PbZn4S5 (lead zinc sulfide) in #119 by MACE-MPA-0 (machine-learned potential) -> atomic volume 22.7 Å³ per atom